## Fe3Co6Ni2Pd4 in Cm, Cm order with 67% unlike pairs
r²SCAN results
magnetic moment: 1.53 μ_B/atom